crystal	space group	theory	11 component of the elastic stiffness tensor in Voigt notation [GPa]	12 component of the elastic stiffness tensor in Voigt notation [GPa]	13 component of the elastic stiffness tensor in Voigt notation [GPa]	33 component of the elastic stiffness tensor in Voigt notation [GPa]	44 component of the elastic stiffness tensor in Voigt notation [GPa]
Sn₂Al₃CoY₃	P6̄2m	r²SCAN	135	42.2	49.8	162	84.3